First-principles data

tetragonal hafnium titanium nitride HfTi2N3 (110) surface [I4/mmm, no. 139], 6.5 Å film
functional: DFT (PBEsol)
work function Φ: 2.65 eV

antimony telluride, P_Te center (3-fold site) in a sheet, 16.7% P
functional: DFT (PBE)
separation of the outermost nuclei along the surface normal: 7.656 Å
average distance from the dopant site to its 3 nearest neighbors: 2.669 Å
relative variation of the area per atom: -6.065 %

tetragonal ordered Mg0.75Zn0.25O (110) surface [P4/mmm, no. 123], 8.5 Å film
functional: DFT (PBE)
theoretical lowest direct band-gap energy E_dir: 2.817 eV

orthorhombic SrCaAsI [Pmm2, no. 25], Va_Ca⁰ center, 32-atom cell
functional: PBE0@PBE
theoretical largest gap near EF: 2.151 eV
theoretical energy of the lowest unoccupied state relative to the highest occupied state: 2.151 eV